## Rb<sub>2</sub>HfBr<sub>4</sub>I<sub>2</sub> (space group C2/m), -1.2% uniaxial strain along [010]
PBEsol results
remark: without LO-TO splitting
highest zone-center phonon frequency: 198 cm-1

## Pt<sub>2</sub>Au (space group I4/mmm)
EAM (force field) results
remark: without LO-TO splitting
highest zone-center phonon frequency: 122 cm-1

## Ta2W3Mo4 (space group P-3m1)
PBEsol results
remark: without LO-TO splitting
highest zone-center phonon frequency: 252 cm-1

## MgYCu<sub>4</sub> (space group F-43m)
PBEsol results
remark: without LO-TO splitting
highest zone-center phonon frequency: 267 cm-1